First-principles data

DFT-PBEsol gives SnSiGe2 (space group R3m) an average volume per atom of 24.8 Å³ per atom.

DFT-PBEsol gives the (110) facet of zinc blende mercury(II) telluride (film 11.7 angstroms in thickness) (remark: doubtful: it includes the strain energy of another functional's geometry) a surface energy σ of 0.19 J m-2.